Q: What does ωB97M-V//r2SCAN+rVV10 give for the reaction F* + HfCl4 → Cl* + HfFCl3 on non-crystalline HfO<sub>2</sub> with an areal fluorine density of 6.7 atoms nm⁻² (1.19 nm² periodic slab model) (remark: r2SCAN+rVV10 missed its lab check on barriers; one patch of a glass that a learned potential made; the saddle may be that of another motion; the slab has a lower form)?
A: The saddle-point energy relative to the isolated reactants is -1.14 eV.

Task: estimate the rev-vdW-DF2//r2SCAN+rVV10 result for the reaction [C6H6N]* + WOCl4 → Cl* + [C6H6N]WOCl3 at a full inhibitor layer of aniline (bound by aniline → C6H6N* + ½ H2; 4.5 per nm²) on TiN(100) (clean surface) (1.78 nm² periodic slab model) (remark: not checked against measurements; in the adsorbed product the ligand only bridges to the surface; other bonds change too).
Answer: E(adsorbed products) − E(separated reactants) 0.03 eV